First-principles data

Compound; Space group; Case; Functional; Result
SrSb₂O₂(CO₃)₂; No. 37; -; r²SCAN; magnetic moment per atom 0.00 μ_B/atom
KNaTlPO₄; No. 11; -; r²SCAN; magnetic moment per atom 0.00 μ_B/atom
LiBeAs; Pnma; -; a calculation of effective masses (r2SCAN on HSE06's structure, without spin-orbit coupling); "average effective mass of holes 0.58 mₑ; electron density-of-states effective mass 2.12 mₑ; lightest principal electron mass 0.35 mₑ; largest principal value of the conduction-band effective mass tensor 0.72 mₑ; energy separation to the next conduction band at the CBM 0.73 eV; hole DOS mass 1.26 mₑ"
AgHg₂In; No. 123; -; r²SCAN; magnetic moment per atom 0.00 μ_B/atom
rock-salt SnSb; Fm-3m; -; r2SCAN+rVV10; ΔH_f -0.01 eV per atom
NiAuSb2; P-3m1; -; r²SCAN; "flat-surface absorptance averaged over the solar spectrum 32 %; −ε′/ε″ (350 nm) 0.59; reflectivity at 350 nm 59 %; visible light transmittance of a film 10 nm thick 20 %; 350 nm reflectivity contrast between light polarizations 7 points"
CsSb₃Te₂; No. 164; -; r2SCAN+rVV10 with independent particles and HSE06's gap, where absorption reaches 1 per μm; photon energy at α = 1 × 10⁴ cm⁻¹ 0.57 eV
HfTiO4; Pca21; temperature: 300; Boltzmann equation in r2SCAN; "average κ_L (r2SCAN, 300 K) 2.6 W/mK; lowest principal lattice thermal conductivity at room temperature from the phonon Boltzmann equation with r2SCAN force constants 1.89 W/mK; ratio of maximum to minimum directional lattice thermal conductivity at room temperature from the Boltzmann transport equation with the r2SCAN functional 1.57; r2SCAN average phonon linewidth-to-frequency ratio at room temperature 2.7 %; relative coherence contribution to the lattice thermal conductivity at room temperature (BTE, r2SCAN) 25 %"